Computed values

Formula & Symmetry & Case & Method & Result \\
\hline
In3 N4 Sc1 & P3m1, trigonal & on the lattice of In3AlN4 & r2SCAN & computed energy gap 1.03 eV \\
B1 Co1 Mn1 & Fmmm, orthorhombic & - & PET-OMat-S (machine-learned potential) & volume 8.8 A^3/atom \\
Cd1 Cu2 S4 Ti1 & I-42m, tetragonal & - & PET-MAD-S 1.6 (machine-learned potential) & volume 20.0 A^3/atom \\
Co2 Ni3 Ru3 & P-4m2, tetragonal & - & r2SCAN & net magnetization 0.88 μB/atom \\